[r2SCAN with HSE06 band edges] AlGaN2(000-1) covered by Hf (remark: this method failed its lab check): electron barrier = 0.13 eV, hole barrier = 4.05 eV
[r2SCAN with HSE06 band edges] c-BN(110) covered by Y5Si3 (remark: this method failed its lab check): electron barrier = 2.16 eV, hole barrier = 3.62 eV